DFT results

Cd₂HgS₂Se in #44 | TASK | hole effective mass (harmonic mean over directions) 0.341 mₑ
AuCoNbY in #38, under uniaxial strain of +1.5% in the [001] direction | DFT (PBEsol) | V/N 18 Å³/atom